DFT results

| crystal | symmetry | theory | DD-r²SCANH E$_{g}$(min. direct) − E$_{g}$(fundamental) [eV] |
|---|---|---|---|
| Cs$_{4}$MgBr$_{6}$ | No. 128 | DD-r2SCANH with spin-orbit coupling | 0.00 |
| lithium tetrafluoroaurate (LiAuF$_{4}$) | No. 84 | DD-r2SCANH with spin-orbit coupling | 0.03 |
| Na2LiNbS4 | I-4 | DD-r2SCANH with spin-orbit coupling | 0.28 |
| CsAuO | No. 63 | DD-r2SCANH with spin-orbit coupling | 0.06 |
| NaTlO | No. 87 | DD-r2SCANH with spin-orbit coupling | 0.33 |
| hexagonal barium chloride | - | DD-r2SCANH with spin-orbit coupling | 0.00 |
| Ba(OH)F | Imm2 | DD-r2SCANH with spin-orbit coupling | 0.55 |
| Ba$_{2}$NF | No. 166 | DD-r2SCANH with spin-orbit coupling | 0.00 |
| NaTlTeO$_{3}$ | No. 144 | DD-r2SCANH with spin-orbit coupling | 0.32 |
| CsZnP | No. 129 | DD-r2SCANH with spin-orbit coupling | 0.00 |
| cesium hexabromotellurate (Cs$_{2}$TeBr$_{6}$) | No. 164 | DD-r2SCANH with spin-orbit coupling | 0.30 |
| cubic indium germanate | - | DD-r2SCANH with spin-orbit coupling | 0.00 |